Calculated properties

hydroxylated m-HfO2(-111) (2.3 terminal OH/nm², 2.3 bridging OH/nm²), reaction O-H* + Hf(NMe2)4 → O-Hf(NMe2)3* + HNMe2 (Hf(NMe2)4 = tetrakis(dimethylamido)hafnium) at a full inhibitor layer of aniline (bound by aniline + OH* → C6H6N* + H2O; 4.6 per nm²), less one molecule per cell,, 1.31 nm² supercell by optB88-vdW//r²SCAN+rVV10 (remark: not checked against measurements) => overall reaction energy, separated reactants to separated products 1.28 eV